Experimentally, HgCl (I4/mmm) has a formation enthalpy of -265.4 kJ/mol for Hg2Cl2 (calomel, 298.15 K).
Q: What does PBE0 give for HgCl (space group I4/mmm)?
A: The formation energy is -0.7 eV per atom.

Task: estimate the r²SCAN result for orthorhombic calcium tantalum oxynitride (space group Pmc2₁, No. 26).
Answer: formation energy -2.7 eV per atom